Calculated properties

formula	space group	case	theory	result
SnMn₂F₈	C2/m	recoil-free γ-ray resonance absorption by tin-119	r²SCAN	isomer shift (IS) at the Sn site relative to CaSnO₃ or SnO₂ -0.28 mm/s; Sn quadrupole splitting 0.41 mm/s; EFG tensor eigenvalue V_zz for Sn -4.40 ×10²¹ V/m²; Sn-site field-gradient asymmetry parameter 0.93
La3Mg3Pd2Pt	P-62m	-	r²SCAN	intraband plasma frequency 3.16 eV; rms electron group velocity at E_F 3.37 ×10⁵ m/s; λ × ρ_0 18.2 ×10⁻¹⁶ Ω m²; smallest principal plasma frequency 2.76 eV; maximum Drude plasma frequency 3.84 eV; ρλ product along the best axis 12.4 ×10⁻¹⁶ Ω m²